Simulation summary

sphene (calcium titanosilicate) (C2/c) was studied in revPBE+D3, where its G_iso equals 67.4 GPa, its polycrystalline Young's modulus E equals 172 GPa, its isotropic Poisson's ratio equals 0.275, its C11 equals 202 GPa, its C12 equals 74.7 GPa and its C13 equals 60.5 GPa.